We ran optB88-vdW//rev-vdW-DF2 on CH<sub>2</sub>OH* → HCHO* + H* on Co(0001) (remark: the same calculation in rev-vdW-DF2 missed its lab check) and found that its E<sub>TS</sub> − E<sub>IS</sub>, with the adsorbed reactant as initial state is 0.71 eV.
When the polar dissociation of an isolated N<sub>2</sub>H molecule to N<sub>2</sub>⁺ and H⁻ by electron impact (parent molecule: diazenyl radical) is calculated with CCSD(T)//ωB97X-D3(BJ) (remark: not checked against measurements; the neutral has a lower form), the thermochemical reaction threshold ΔE(0 K) is 14.43 eV.
We ran harmonic transition-state theory on rev-vdW-DF2 on CH<sub>3</sub>C(CH<sub>2</sub>)N* → CH<sub>3</sub>C(CH)N* + H* on W(110) (remark: this method missed its lab check on barriers) and found that its base-10 logarithm of the forward reaction rate constant in s⁻¹ at 200 °C is 10.4, its base-10 logarithm of the forward reaction rate constant in s⁻¹ at 300 °C is 10.9, its base-10 logarithm of the forward reaction rate constant in s⁻¹ at 400 °C is 11.2 and its lg(k<sub>rev</sub>/s⁻¹) at 300 °C, site-normalised, unit coverages is 5.2.
When thermally activated ALD of ruthenium on Ru(0001) using Ru(η5-C5H4Et)(η5-2,4-Me2C5H5)/O<sub>3</sub> cycles (doses: 10 Pa for 2 s then 100 Pa for 10 s, with 5 s purges, dmpd: 2,4-dimethylpentadienyl) is calculated with a mean-field microkinetic model on rev-vdW-DF2 (worse than guessing on published processes) (remark: this model missed its lab check; the model has no sink for the precursor's carbon, so any that stays limits growth; no growth of Ru, with solid RuO2 favoured; that may be false, as this functional puts deposition too far uphill), the net Ru deposition per ALD cycle at 100 °C is 0.00 atoms/nm² and the net Ru deposition per ALD cycle at 200 °C is 0.00 atoms/nm².
When gaseous SiHBrI2⁻ (doublet, anion of: bromodiiodosilane) is calculated with ωB97X-D3(BJ), the interatomic distance d(Si-H) is 1.487 Å, the interatomic distance d(Si-Br) is 2.284 Å, the center-to-ligand Si-I separation is 2.650 Å, the angle subtended at Si by Br and H is 101 °, the angle subtended at Si by Br and I is 102 ° and the angle subtended at Si by H and I is 96 °.
We ran r²SCAN+rVV10 on polar o-ZrO<sub>2</sub> with 3.12% of the cations replaced by Co and 1.56% of the O sites left vacant as compensation (no applied stress, random alloy modelled by one Zr<sub>31</sub>CoO<sub>63</sub> SQS, single-domain, axis convention: 1 the longest axis, 3 parallel to P on the fluorite-referenced branch) (remark: not checked against measurements) and found that its C<sub>11</sub> is 354 GPa, its C<sub>22</sub> is 371 GPa, its C<sub>33</sub> is 371 GPa, its C<sub>23</sub> is 123 GPa, its C<sub>13</sub> is 107 GPa and its C<sub>12</sub> is 138 GPa.
When polar orthorhombic (Pca21) ZrO2 with Al on 6.25% of the cation sites and compensating vacancies on 1.56% of the O sites (stress-free, one quasi-random Zr30Al2O63 cell, single domain, axis 1 the long one and 3 along the polarization as counted from fluorite) is calculated with DFT-LDA (remark: not checked against measurements), the d31 is -3.4 pm/V, the d32 is -5.1 pm/V, the d15 is -7.8 pm/V and the d24 is 16.9 pm/V.
We ran TASK on r²SCAN+rVV10 geometries on 2H-stacked WS<sub>2</sub> (P63/mmc) in which vanadium substitutes for 4.17% of the tungsten atoms (impurity density 7.7×10²⁰ cm⁻³) (bulk layered structure, periodically repeated neutral impurities, r2SCAN+rVV10 lattice of the pure host, spin-orbit coupling not included) (remark: not checked against measurements) and found that its height of the valence-band maximum (VBM) above the Fermi energy is 0.402 eV and its depth of the Fermi level below the CBM is 1.704 eV.
When Hf on In's site next to interstitial O in InGaZnO4 in P2/m (with its cations ordered, in its lowest form at each charge) is calculated with HSE06 hybrid DFT (remark: not checked against measurements), the relaxation volume (charge state +1, electron reservoir at the VBM) is 10.4 Å3, the relaxation volume ΔV<sub>rel</sub> of the +1 charge state, Fermi energy at the conduction band edge is 14.1 Å3, the change in formation energy per unit tensile biaxial strain in the (001) plane for charge state +1 with the Fermi level at the valence band maximum is -4 meV/% and the formation energy strain slope, uniaxial tension ∥ [100], q = +1, E<sub>F</sub> − E<sub>VBM</sub> = 0 is -44 meV/%.
When the reaction Si(nBu)(OH)3 → C4H11O3Si* + H* (by O-H scission; Si(nBu)(OH)3 = butyltrihydroxysilane) on amorphous HfO<sub>2</sub> with 6.7 OH/nm² (1.19 nm² surface unit cell, gas-phase pressure of 10 Pa) is calculated with transition-state theory on r²SCAN+rVV10 (remark: this method missed its lab check on sticking probabilities; one patch of a glass that a learned potential made; other bonds change too; the product can fall back, so it assumes a further step that takes 1 s; the product is barely a minimum), the base-10 logarithm of the per-site net rate in s⁻¹ at 150 °C, assuming no competing reactions is -2.6, the base-10 logarithm of the per-site net rate in s⁻¹ at 250 °C, assuming no competing reactions is -2.1, the base-10 logarithm of the per-site net rate in s⁻¹ at 350 °C, assuming no competing reactions is -2.9 and the base-10 logarithm of the per-site net rate in s⁻¹ at 450 °C, assuming no competing reactions is -4.7.
We ran r2SCAN meta-GGA on an O atom (bonded to 4 In at 2.08 to 2.23 Å) in amorphous In<sub>2</sub>O<sub>3</sub> (defect-free, melt-quenched sample 1) (remark: such values missed their lab check; a learned potential made the glass) and found that its ¹⁷O C_Q is -2.83 MHz and its η<sub>Q</sub> is 0.33.
When a surface Zn atom (bonded to 4 O; 0.8 Å below the surface's top heavy atom; one of 8 alike) of clean wz-ZnO(10-10) surface is calculated with r²SCAN ΔSCF on r²SCAN+rVV10 geometries, the Zn 2p3/2 binding energy shift relative to the substrate peak is -0.35 eV, the initial-state Zn 2p3/2 chemical shift referenced to the substrate signal is -0.46 eV and the ΔBE_final(Zn 2p3/2) vs. substrate peak is 0.11 eV.